First-principles data

## gaseous bis(pentamethylcyclopentadienyl)strontium (Sr(C5Me5)2), Sr atom (bonded to 10 C), single molecule in vacuum
r2SCAN+rVV10 results
d_Sr-C: 2.76 Å